DFT results

- ordered Sn$_{0.1}$Si$_{0.4}$Ge$_{0.5}$ [Cm, #8]: PET-OMat-S (machine-learned potential) softest optical mode frequency at q = 0 (negative if unstable) 56.85 cm⁻¹
- HfGeO$_{4}$ [I4$_{1}$/a, #88]: SevenNet-0 (machine-learned potential) softest optical mode frequency at q = 0 (negative if unstable) 121.6 cm⁻¹